Simulation summary

amorphous Al2O3 with 7.2 OH per nm², carrying the product of O-H* + MoCp2H2 → O-MoH2(C5H5)* + CpH, reaction MoH2(C5H5)* + H2 → MoH3* + CpH, 1.11 nm² cell, gas at 10 Pa; transition-state theory on r2SCAN+rVV10 (remark: not checked against measurements; a lower path may exist; a spin crossing wasn't calculated; one patch of a glass that a learned potential made; the slab has a lower form); Arrhenius activation energy of the reaction from the adsorbed state at 250 °C 1.32 eV; log10(ν / s⁻¹) of the reaction out of the adsorbed state at 250 °C 9.9; log k (base 10, k in s⁻¹) for the surface reaction from the adsorbed state at 250 °C -2.9; log10(k<sub>rev</sub>/s⁻¹) at 250 °C 6.3; log10 of the gross forward rate per site in s⁻¹ at 250 °C, not corrected for the reverse reaction -10.3
amorphous Ta2O5 with 4.7 OH per nm², carrying the product of O-H* + MoO2(acac)2 → O-MoO2(acac)* + Hacac, reaction MoO2(acac)* + H2 → MoHO2* + Hacac, 1.27 nm² cell, gas at 10 Pa; transition-state theory on optB88-vdW//r2SCAN+rVV10 (remark: not checked against measurements; one patch of a glass that a learned potential made; the precursor's own reaction is doubtful; the reference surface relaxed to a lower form; the slab has a lower form); Arrhenius activation energy of the reaction from the adsorbed state at 250 °C 1.38 eV; log k (base 10, k in s⁻¹) for the surface reaction from the adsorbed state at 250 °C -2.1; log10(k<sub>rev</sub>/s⁻¹) at 250 °C 4.0; −k<sub>B</sub> d ln k<sub>des</sub>/d(1/T) of the gaseous product at 250 °C 1.60 eV; log10 of the desorption rate constant of the gaseous product in s⁻¹ at 250 °C 3.8; log10 of the reaction probability at 250 °C -15.3
clean Cu(111), reaction SiH3(NSi2H6) → SiH2(NSi2H6)* + H* at a full inhibitor layer of butanethiol (bound by BuSH → C4H9S* + ½ H2; 6.1 per nm²), 1.48 nm² supercell, gas pressure 10 Pa; transition-state theory on r2SCAN+rVV10 (remark: not checked against measurements; a surface atom is drawn up, over an unknown barrier; from a constrained structure, not a true saddle; with estimated vibrations); Arrhenius activation energy of the reaction from the adsorbed state at 250 °C 3.04 eV; log10(ν / s⁻¹) of the reaction out of the adsorbed state at 250 °C 10.0; log k (base 10, k in s⁻¹) for the surface reaction from the adsorbed state at 250 °C -19.4; log10 of the reaction probability at 250 °C -33.8
(0001) facet of hexagonal La<sub>2</sub>O<sub>3</sub> bearing 10.0 hydroxyl (OH) groups per square nanometer, reaction [C4H9S]* + Hf(NMe2)4 → NMe2* + [C4H9S]Hf(NMe2)3 (Hf(NMe2)4 = tetrakis(dimethylamido)hafnium) at a full inhibitor layer of butanethiol (bound by BuSH + OH* → C4H9S* + H2O; 5.8 per nm²), less one molecule per cell,, 1.20 nm² supercell, gas pressure 10 Pa; transition-state theory on HSE06-D3(BJ)//r2SCAN+rVV10 (remark: not checked against measurements; from a constrained structure, not a true saddle; other bonds change too; the slab has a lower form; the surface has many forms, and lower ones may exist; with estimated vibrations); Arrhenius activation energy of the reaction from the adsorbed state at 250 °C 4.18 eV; log k (base 10, k in s⁻¹) for the surface reaction from the adsorbed state at 250 °C -33.1; log10 of the reaction probability at 250 °C -46.1
amorphous HfO2 with 6.7 OH per nm², reaction [C2H4S2]H* + Hf(NMe2)4 → [C2H4S2]Hf(NMe2)3* + HNMe2 (Hf(NMe2)4 = tetrakis(dimethylamido)hafnium) at a full inhibitor layer of 1,2-ethanedithiol (bound by ethanedithiol + OH* → C2H5S2* + H2O; 3.3 per nm²), 1.19 nm² cell, gas at 10 Pa; transition-state theory on optB88-vdW//r2SCAN+rVV10 (remark: not checked against measurements; one patch of a glass that a learned potential made; with estimated vibrations); Arrhenius activation energy of the reaction from the adsorbed state at 250 °C 0.33 eV; log k (base 10, k in s⁻¹) for the surface reaction from the adsorbed state at 250 °C 9.9; log10(k<sub>rev</sub>/s⁻¹) at 250 °C 8.0; log10 of the desorption rate constant of the gaseous product in s⁻¹ at 250 °C 13.0; log10 of the reaction probability at 250 °C -1.1
rutile SnO<sub>2</sub>(110) with 4.7 nm⁻² terminal OH and 4.7 nm⁻² bridging OH, reaction O-H* + MoO2Cl2 → O-MoO2Cl* + HCl at a full inhibitor layer of (dimethylamino)trimethylsilane (bound by SiMe3(NMe2) + H* → SiC3H9* + C2H7N; 2.3 per nm²), less one molecule per cell,, 1.29 nm² supercell, gas pressure 10 Pa; transition-state theory on optB88-vdW//r2SCAN+rVV10 (remark: not checked against measurements; sensitive to the slab's thickness; with estimated vibrations); Arrhenius activation energy of the reaction from the adsorbed state at 400 °C 0.68 eV; log k (base 10, k in s⁻¹) for the surface reaction from the adsorbed state at 400 °C 8.2; log10(k<sub>rev</sub>/s⁻¹) at 400 °C 10.0; log10 of the reaction probability at 400 °C -3.2
amorphous SiO<sub>2</sub> with 4.1×10¹⁴ OH/cm², reaction [C2H3O2]* + CoCp(CO)2 → [C2H3O2]Co(C5H5)(CO)* + CO (CoCp(CO)2 = dicarbonyl(cyclopentadienyl)cobalt) at a full inhibitor layer of acetic acid (bound by AcOH + OH* → C2H3O2* + H2O; 3.4 per nm²), 1.45 nm² supercell, gas pressure 10 Pa; transition-state theory on optB88-vdW//r2SCAN+rVV10 (remark: not checked against measurements; an unconfirmed saddle; one patch of a glass that a learned potential made; the slab has a lower form; with estimated vibrations); Arrhenius activation energy of the reaction from the adsorbed state at 250 °C 1.83 eV; log k (base 10, k in s⁻¹) for the surface reaction from the adsorbed state at 250 °C -4.8; log10(k<sub>rev</sub>/s⁻¹) at 250 °C 11.8; log10 of the reaction probability at 250 °C -15.9
clean CoSi<sub>2</sub>(111) surface with Si-Co-Si trilayer termination, reaction [C4H9S]* + MoCl5 → Cl* + [C4H9S]MoCl4 at a full inhibitor layer of butanethiol (bound by BuSH → C4H9S* + H*; 3.6 per nm²), 1.10 nm² supercell, gas pressure 10 Pa; transition-state theory on optB88-vdW//r2SCAN+rVV10 (remark: not checked against measurements; each molecule is taken to wait as the bound ion; the adsorbed precursor is ionized, so this holds only at about one per cell; with estimated vibrations); Arrhenius activation energy of the reaction from the adsorbed state at 400 °C 1.94 eV; log k (base 10, k in s⁻¹) for the surface reaction from the adsorbed state at 400 °C -3.3
clean Ru(0001), reaction imidazole → C3H3N2* + H* (by C-H scission), 1.01 nm² supercell, gas pressure 10 Pa; transition-state theory on optB88-vdW//r2SCAN+rVV10 (remark: r2SCAN+rVV10 missed its lab check on sticking probabilities; a lower path may exist); Arrhenius activation energy of the reaction from the adsorbed state at 250 °C 0.31 eV; log k (base 10, k in s⁻¹) for the surface reaction from the adsorbed state at 250 °C 10.9; log10(k<sub>rev</sub>/s⁻¹) at 250 °C 6.2; log10 of the reaction probability at 250 °C 0.0
amorphous MoO3 with 4.1 OH per nm² (a model of molybdenum's native oxide), reaction MoCl5 → MoCl4* + Cl* at a full inhibitor layer of acetic acid (bound by AcOH + OH* → C2H3O2* + H2O; 4.1 per nm²), 1.46 nm² cell, gas at 10 Pa; transition-state theory on optB88-vdW//r2SCAN+rVV10 (remark: not checked against measurements; a structure isn't fully relaxed; from a constrained structure, not a true saddle; may be too low, as electrons probably enter the slab's coarsely sampled conduction band; one patch of a glass that a learned potential made; the reference layer relaxed to a lower form; the top may be a constrained point on the way into the layer; with estimated vibrations); Arrhenius activation energy of the reaction from the adsorbed state at 400 °C 0.54 eV; log k (base 10, k in s⁻¹) for the surface reaction from the adsorbed state at 400 °C 9.2; log10 of the gross forward rate per site in s⁻¹ at 400 °C, not corrected for the reverse reaction 3.6
Si(110) surface with each topmost Si atom capped by one hydrogen atom, reaction Si-H* + HfCp(NMe2)3 → Si-Hf(C5H5)(NMe2)2* + HNMe2 (HfCp(NMe2)3 = (cyclopentadienyl)tris(dimethylamido)hafnium), 1.25 nm² supercell, gas pressure 10 Pa; transition-state theory on optB88-vdW//r2SCAN+rVV10 (remark: r2SCAN+rVV10 missed its lab check on sticking probabilities; a higher saddle may lie on the way); Arrhenius activation energy of the reaction from the adsorbed state at 250 °C 0.71 eV; log k (base 10, k in s⁻¹) for the surface reaction from the adsorbed state at 250 °C 5.5; log10 of the reaction probability at 250 °C -6.6
amorphous Si3N4 with 4.3 NH2 and 4.3 NH per nm², reaction N-H* + HfCl4 → N-HfCl3* + HCl at a full inhibitor layer of phenol (bound by phenol → C6H5O* + H*; 1.7 per nm²), 1.16 nm² cell, gas at 10 Pa; transition-state theory on HSE06-D3(BJ)//r2SCAN+rVV10 (remark: not checked against measurements; its edge-sharing tetrahedra may be unusually reactive; one patch of a glass that a learned potential made; the slab has a lower form; with estimated vibrations); Arrhenius activation energy of the reaction from the adsorbed state at 250 °C 0.60 eV; log k (base 10, k in s⁻¹) for the surface reaction from the adsorbed state at 250 °C 7.3; log10(k<sub>rev</sub>/s⁻¹) at 250 °C 5.5; −k<sub>B</sub> d ln k<sub>des</sub>/d(1/T) of the gaseous product at 250 °C 1.07 eV; log10 of the desorption rate constant of the gaseous product in s⁻¹ at 250 °C 5.5; log10 of the reaction probability at 250 °C 0.0